Compound & Space group & Case & Theory & Result \\
\hline
K₂(NO₂)(NO₃) & Cm & - & r²SCAN+rVV10 & heat of formation -1.06 eV per atom \\
orthorhombic RhGe & - & - & r2SCAN meta-GGA & K0 170 GPa \\
Ti₃CuN(011) & Cmcm & - & r2SCAN meta-GGA & WF 3.76 eV \\
PuNbO₄ & C2/c & - & HSE06 hybrid DFT & calculated lowest direct bandgap 2.67 eV \\
Ti₃RhC₂ & P6₃/mmc & - & r2SCAN meta-GGA & heat of formation -0.90 eV per atom \\
CdGaON & Pca21 & - & r2SCAN meta-GGA & atomic volume 13.4 Å³ per atom \\
LiPd₂Bi & Fm-3m & - & r2SCAN meta-GGA & magnetic moment 0.00 Bohr magnetons per atom \\
Li₁₀Zn₄O₉ & P4₂/nmc & - & HSE06 hybrid DFT & calculated E_gap 4.14 eV \\
Mg₃Hg₂Se₅ & C2 & - & r²SCAN+rVV10 & mass density 5.32 g/cm^3; formation energy ΔEcp relative to the most competing phases 34 meV atom⁻¹; cohesive energy per atom 3.00 eV per atom \\
Mg4Se3S & R3m & - & derived from HSE06, and from the study of self-trapping (r²SCAN+rVV10, with the carrier's self-interaction removed), with any spin-orbit correction & calculated band gap (including any spin-orbit correction) minus the self-trapped hole level depth 2.98 eV \\
Ag2HgSnSe3S & P1 & - & r²SCAN+rVV10 & heat of formation -0.28 eV per atom \\
Y17Zr6VO36 & P1 & - & r2SCAN meta-GGA & atomic volume 14.3 Å³ per atom \\
SnSe₃ & P2₁/m & - & optB86b-vdW & ionisation energy of a free-standing layer 5.27 eV; ΔE_vac across an isolated layer 0.00 eV; calculated bulk-to-monolayer band-gap widening 0.00 eV; areal magnetization of an isolated monolayer 0 μB per nm²; exfoliation energy normalised by in-plane area 38.9 meV Å⁻² \\
ZrCu₄Ag(111) & F-43m & - & the study of adsorption in HSE06+D4 (starting from r²SCAN's structures) & sulfur adsorption energy E_ads at the HSE06-D4 level -3.03 eV \\
Rb₂CaBr₄ & I4/mmm & - & r²SCAN+rVV10 & heat of formation -2.12 eV per atom \\
PrSmSi & I4/mmm & - & r²SCAN+rVV10 & heat of formation -0.55 eV per atom \\
CdZn₂Se₃ & Cc & Cu_Cd center & the study of a defect in HSE06 (with r²SCAN+rVV10's lattice and size correction) & acceptor transition level of the defect above the valence band maximum (HSE06) 0.62 eV; HSE06 trap depth of the deepest defect level, relative to the nearest band edge 0.62 eV \\
MnAl7W8O32 & Cm & - & r²SCAN+U & K0 212 GPa \\
CsTeF5 & Pnma & - & r²SCAN+rVV10 & K0 18 GPa \\
Sc7Rh2Te2 & Imm2 & - & DFT (PBEsol) & magnetic moment 0.00 Bohr magnetons per atom \\
Pb₅Bi₂S₈ & C2/m & - & r2SCAN meta-GGA & calculated E_gap 0.91 eV \\
Ta₂MoS₆ & Cm & - & r²SCAN+rVV10 & magnetic moment 0.00 Bohr magnetons per atom \\
rock-salt MgS & Fm-3m & - & the study of doping limits (r²SCAN, against HSE06's band edges) & n-type doping limit below the conduction band minimum 0.10 eV; Fermi-level limit for hole doping, measured upward from the top of the valence band 0.02 eV \\
PbS₃ & P2₁/m & - & r2SCAN meta-GGA & rigidity modulus 8 GPa; Young modulus 20 GPa \\
GdSiBr & P-3m1 & - & r²SCAN+rVV10 & magnetic moment 0.00 Bohr magnetons per atom \\
2H-CdI₂ & - & - & r²SCAN+rVV10 & electron effective mass 0.54 m_e \\
WMo3 & Fm-3m & (311) surface & DFT-LDA & WF 4.24 eV \\
CuP₁₀ & P-1 & - & r²SCAN+rVV10 & mass density 2.79 g/cm^3; formation energy ΔEcp relative to the most competing phases -8 meV atom⁻¹; cohesive energy per atom 3.67 eV per atom \\
Sn2As2Te5 & P-3m1 & - & vdW-DF-cx & exfoliation energy normalised by in-plane area 28.5 meV Å⁻²; ionisation energy of a free-standing layer 4.606 eV; areal magnetization of an isolated monolayer 0 μB per nm²; calculated monolayer Eg,dir − Eg 0.04 eV; calculated bulk-to-monolayer band-gap widening 0.27 eV \\
Mg₁₅PbC₈ & F-43m & - & r²SCANh & mass density 3.32 g/cm^3; formation energy ΔEcp relative to the most competing phases 364 meV atom⁻¹ \\
M-type LuTaO4 & C2/c & Lu vacancy & the study of a defect (r²SCAN, against HSE06's band edges) & formation energy of the defect with the Fermi level at mid-gap, under growth conditions that favour it 2.00 eV \\
Li5TiP3 & C2/c & - & HSE06 hybrid DFT & E_form of the lowest-energy stoichiometric antisite pair 0.23 eV \\